DFT results

We ran LDA on a sheet of Sb4S3SeTe2 [Pm] (2 layers) (remark: doubtful) and found that its VBM depth below vacuum is 5.09 eV.

When a (010)-oriented ordered Sn0.5Si0.5O2 surface [Pc] (16.0 Å film) is calculated with LAK, the VBM depth below vacuum is 8.74 eV.

We ran PBE+rVV10L on a (001)-oriented LuTaO4 surface [P2/c] (10.5 Å film) and found that its VBM depth below vacuum is 6.58 eV.

When a (10-10)-oriented 2H-SiC surface (5.4 Å film, hydrogen-capped) is calculated with HSE06@PBE, the VBM depth below vacuum is 5.68 eV.

When a (001)-oriented ordered Ge0.5Si0.5O2 surface [C2] (6.3 Å film) is calculated with RPBE, the VBM depth below vacuum is 7.71 eV.

We ran AM05 on a thin (0001)-oriented layer of Al2O3 (about 9 Å thick, with Ga for the outermost Al) and found that its VBM depth below vacuum is 6.35 eV.

We ran PBE+D3(BJ) on a sheet of In2SeS [P-3m1] (1 layer) (remark: doubtful) and found that its VBM depth below vacuum is 6.30 eV.

When a two-dimensional (2D) nanosheet of ordered MoSe0.25S0.75Te is calculated with LDA (remark: doubtful), the VBM depth below vacuum is 6.03 eV.